Computed values

GGA-PBEsol predicts that Ag on Fe(100) in pseudomorphic registry (remark: the same calculation in r2SCAN+rVV10 missed its lab check on wetting) has an energy per atom to add monolayer 1 from the unstrained bulk metal (negative if it wets) of -0.37 eV, an energy per atom to add monolayer 2 from the unstrained bulk metal of -0.01 eV, an energy per atom to add monolayer 3 from the unstrained bulk metal of 0.02 eV, a change in surface energy from the first monolayer, against the bulk metal of -0.77 J/m², a binding energy per atom of the first monolayer against free atoms (positive if bound) of 3.46 eV and an energy per atom to bury the first monolayer under the substrate's top layer of 1.43 eV.

r²SCAN gives an O atom (bonded to 1 In, 1 Ga and 1 Zn; 2.97 Å from the defect) at interstitial H (charge +1; as a hydroxyl; nearest metals Zn at 2.5 Å, Ga at 2.6 Å, In at 2.6 Å, Zn at 2.9 Å and In at 3.1 Å) in a-InGaZnO₄ (cooling rate 270 K/ps) (remark: not checked against measurements; a learned potential made the glass; without the cell's charged background, about 0.2 eV higher per unit of positive charge; with the core hole its sign may differ) an initial-state O 1s binding-energy shift (relative to its element's mean in the defect-free film) of -0.36 eV and an initial-state O 1s binding-energy shift (relative to the same atom without the defect) of 0.10 eV.

r2SCAN+rVV10 on rescaled r2SCAN geometries predicts that interstitial nitrogen (Nᵢ) in ruthenium (Ru) (No. 194) (N₂ partial pressure of 1 bar, provided no compound precipitates) (remark: the same calculation in r2SCAN missed its lab check on heats of solution) has a log10 of the solubility in N atoms per host atom (100 °C) of -27.8, a log10 of the solubility in N atoms per host atom (400 °C) of -17.4 and a log10 of the solubility in N atoms per host atom (800 °C) of -12.5.

r2SCAN-D4/SMD//B3LYP-D4 predicts that the aqueous cleavage of the Sn-O bond of Sn(OH)3-OSn(OH)3 (a cluster model of SnO2) by acetic acid (3 further explicit waters, etchant at 1 mol/L, a path on which the metal first binds the new group) (remark: this method missed its lab check; the metal has fewer neighbors than in many solids, so may react far more easily than its film; the metal may hold too few waters; ωB97M-V's barriers on metals are below measured ones; forms with a further bridge, which can be much lower, were left out) has a Gibbs energy barrier at 25 °C (largest rise from the reactants or any minimum reached first) of 44.8 kJ/mol and a log10 of the Eyring rate per bond in s⁻¹ (25 °C, 1 mol/L of etchant) of 4.9.

transition-state theory on rev-vdW-DF2//r2SCAN+rVV10 gives methylsilane adsorbed on amorphous HfO2 with 6.7 OH per nm² (1.19 nm² cell) (remark: not checked against measurements; one patch of a glass that a learned potential made) a Arrhenius activation energy of molecular desorption (250 °C) of 0.38 eV, a log10 of the rate constant of molecular desorption in s⁻¹ (150 °C) of 11.0, a log10 of the rate constant of molecular desorption in s⁻¹ (250 °C) of 11.9, a log10 of the rate constant of molecular desorption in s⁻¹ (350 °C) of 12.5 and a log10 of the rate constant of molecular desorption in s⁻¹ (450 °C) of 12.9.

HSE06 on r2SCAN geometries gives an O atom (bonded to 2 Ga and 1 Zn; 3.90 Å from the defect) at interstitial H (charge +1; as a hydroxyl; nearest metals Ga at 2.3 Å, Zn at 2.4 Å, Zn at 2.5 Å, Zn at 2.6 Å and In at 3.1 Å) in amorphous In-Ga-Zn-O (In:Ga:Zn = 1:1:2) (remark: such values missed their lab check; a learned potential made the glass; the sign means little, as η is near 1) a quadrupole coupling C_Q of ¹⁷O of 3.82 MHz.

r²SCAN predicts that an O atom (bonded to 2 In, 1 Ga and 1 Zn at 1.88 to 2.29 Å) in amorphous In-Ga-Zn-O (In:Ga:Zn = 2:1:1) (pristine, quenched model 2) (remark: such values missed their lab check; a learned potential made the glass) has a quadrupole coupling C_Q of ¹⁷O of 2.86 MHz and a field-gradient asymmetry η of 0.57.

DD-PBE0 + transition-state theory with r2SCAN prefactors predicts that oxygen vacancy in amorphous In–Zn–O (In:Zn = 5:1) (sample #6, 174 atoms) (remark: a learned potential made the glass; not checked against measurements) has a log10 of the defect's diffusivity in cm²/s (charge +2, at 100 °C) of -18.4, a log10 of the defect's diffusivity in cm²/s (charge +2, at 200 °C) of -14.7, a log10 of the defect's diffusivity in cm²/s (charge +2, at 300 °C) of -12.3 and a log10 of the defect's diffusivity in cm²/s (charge +2, at 400 °C) of -10.6.

HSE gives the carbon–nitrogen complex (CO–NO) in α-alumina (No. 167) (charge +1, spin 1, about C1 symmetry, nucleus: Al with 5 O at 1.86 to 1.99 Å and 1 C at 2.02 Å, 2.02 Å from the atom with the most spin) (remark: the ground state is unsure; the sign means little, as η is near 1) a quadrupole coupling eQVzz/h of ²⁷Al of -4.50 MHz and a field-gradient asymmetry η of 0.91.

HSE06 (partly with r2SCAN force constants) + T-matrix and Boltzmann transport gives a substitutional hafnium impurity (HfSi) in silicon (Si) (1 x 10^20 uncharged defects per cm³ at 300 K, hafnium relaxed away from the ideal site, within the RTA) (remark: the same calculation in r2SCAN missed its lab check; from a small supercell, whose images affect the defect strongly) a phonon frequency (below which 50% of the heat is carried) of 1.9 THz and a phonon mean free path (below which 50% of the heat is carried) of 71 nm.

r2SCAN on r2SCAN+rVV10 geometries predicts that a C atom (in C4H10AlO; bonded to 3 H and C; one of 2 alike) of reacted AlMe2(OiPr) (split into C4H10AlFO (with F from the slab, on F) and CH3 (on Si)) on β-Si3N4(0001) with 6.0 F and 6.0 NH per nm² (coverage 0.67 per nm²) (remark: other products may be lower) has a Bader charge of C (ground state) of 0.03 e, a Bader charge of C (with the core hole, counting its charge) of -1.08 e, an adsorbate's gain of Bader electrons with the core hole (which overstates the charge transfer) of 0.05 and a range of the initial-state C 1s shifts over the like atoms (highest less lowest) of 0.15 eV.

r2SCAN-D4/SMD//B3LYP-D4 with no outer waters gives the aqueous conversion of [FeF2(H2O)4]⁺ (octahedral, sextet) to [FeF2(H2O)5]⁺ (pentagonal bipyramidal, sextet) (balanced by liquid water) (remark: not checked against measurements) a standard Gibbs energy change at 25 °C of 41.8 kJ/mol.

r2SCAN+rVV10//rev-vdW-DF2 gives CH₃OH* → CH₃O* + H* on Mo(110) already carrying 2.7 × 10¹⁴ CH₂CHCH₂/cm² (simulation cell of 1.12 nm² in the surface plane) (remark: the same calculation in rev-vdW-DF2 missed its lab check on clean surfaces' barriers; any barrier to entering the layer is left out) an energy of the transition state relative to the gas-phase reactant of -0.46 eV.

r2SCAN-D4//ωB97X-D3(BJ) gives e + SnF₄(CO) → CO + SnF₄+ + 2e (dissociative ionization, gas phase) (remark: not checked against measurements) a thermochemical threshold energy at 0 K of 13.91 eV.

HSE predicts that the phosphorus–fluorine complex (P_Si–Fᵢ) in quartz (silica) (No. 154) (charge +1, spin 1/2, about C1 symmetry, nucleus: F with 1 Si at 1.64 Å, part of the defect, 3.49 Å from the atom with the most spin) (remark: HSE06, which gave the structure, may spread the hole too far; in a test radical the isotropic part was over 25% off the all-electron value) has an isotropic ¹⁹F hyperfine coupling a of -3.02 MHz and an axial ¹⁹F hyperfine coupling b (A∥ = a + 2b) of 13.9 MHz.

LAK on r2SCAN geometries gives an O atom (bonded to 1 Ga and 2 Zn; 3.91 Å from the defect) at an O vacancy (charge 0; the missing O was bonded to 1 Ga and 2 Zn; nearest metals Ga at 1.6 Å, Zn at 1.6 Å, Zn at 1.7 Å, Zn at 3.2 Å and Ga at 3.3 Å) in amorphous Ga-Zn-O with Ga:Zn = 1:5 (remark: such values missed their lab check; a learned potential made the glass) a quadrupole coupling C_Q of ¹⁷O of 3.57 MHz.